Calculated properties

BaPtSi in P213, #198, (201) surface by r2SCAN => work function 3.10 eV
LaIr2Al2 in P4/nmm, #129, (103) surface by r2SCAN => work function 3.92 eV
B2 SmRh, (211) surface by r2SCAN => work function 3.00 eV
Pr2Ga in Pnma, (101) surface by r2SCAN+rVV10 => work function 3.27 eV
Sc4Pt3Al16 in P4/mmm, (113) surface by r2SCAN => work function 4.14 eV
V2ReC in P63/mmc, (10-10) surface by r2SCAN => work function 4.66 eV
Ba2Al in C2/m, #12, (201) surface by r2SCAN+rVV10 => work function 2.14 eV
Ta6Zn7 in R-3m, #166, (11-26) surface by r2SCAN => work function 4.38 eV
Nb3W2Mo4 in P-3m1, #164, (11-20) surface by r2SCAN => work function 4.53 eV
BaMg4Si2 in Cmmm, #65, (131) surface by r2SCAN => work function 3.67 eV
Y2Ni2In in P4/mbm, #127, (100) surface, spin polarisation off by r2SCAN => work function 3.05 eV
Nb2Co3Ga in P63/mmc, #194, (11-22) surface by r2SCAN => work function 4.31 eV
Fe8Co2Si in C2/m, (401) surface by r2SCAN => work function 4.79 eV
Ca3AgSn3 in C2/m, (113) surface by r2SCAN => work function 3.77 eV
La2InTe in Cmcm, #63, (111) surface by r2SCAN => work function 3.13 eV
Tm6RuO12 in R-3, (0001) surface by r2SCAN => work function 5.82 eV
Pd3AgBi in P21/m, #11, (112) surface by PBEsol => work function 4.65 eV
CuS2Br6 in P-1, #2, (001) surface by r2SCAN+rVV10 => work function 5.42 eV
tau-MnAl in P4/mmm, #123, (100) surface by r2SCAN => work function 4.11 eV
Rh4ZnSi2 in C2/m, #12, (001) surface by r2SCAN => work function 4.45 eV
Li2Ca6Zn in Fmmm, #69, (010) surface by r2SCAN => work function 2.91 eV
Cd2Zn in Fm-3m, #225, (210) surface by r2SCAN => work function 4.07 eV
Ca3ZnO in Cmcm, #63, (130) surface by r2SCAN => work function 2.83 eV
L10 MnGa, (101) surface by r2SCAN => work function 4.54 eV
Ru2GeP in P21/c, #14, (100) surface by r2SCAN => work function 4.59 eV
orthorhombic MnCoSi, (210) surface by r2SCAN => work function 4.73 eV
Nd2RhAg in P21/m, #11, (100) surface by r2SCAN => work function 2.74 eV
Sc4BS3 in R-3m, #166, (01-15) surface by LDA => work function 3.01 eV
PdO2 in P42/mnm, #136, (110) surface by r2SCAN => work function 7.24 eV
CaZr2Ir2 in I4/mmm, #139, (001) surface by r2SCAN => work function 2.21 eV
cubic SrVO3, (211) surface by r2SCAN => work function 3.89 eV
AlB2-type HfB2 in P6/mmm, (11-22) surface by r2SCAN => work function 3.92 eV [expt.: HfB2 (P6/mmm): work function = 3.85 eV]